Calculated properties

* perovskite SrTiO₃ with 2 La substituting for Sr and 1 Sr vacancy per 4 formula units, lowest arrangement found, stress-free, space group Amm2, pseudocubic axes a ≤ b ≤ c: LDA (remark: not checked against measurements; omits the quantum motion that keeps real SrTiO3 non-polar; includes local shifts around the defects) mean polar displacement of Ti along a 0.000 Å, mean polar displacement of Ti along b 0.041 Å, mean polar displacement of Ti along c 0.000 Å
* rutile TiO₂ with 1 Ti replaced by Sc and 1 by V in a supercell of 8 formula units, lowest-energy config. found, stress = 0, SG P1, ideal rutile axes, a ≤ b: LDA (remark: not checked against measurements; undoped rutile TiO2 comes out much too soft; includes local shifts around the defects) mean polar displacement of Ti along a 0.008 Å, mean polar displacement of Ti along b 0.031 Å, mean polar displacement of Ti along c 0.012 Å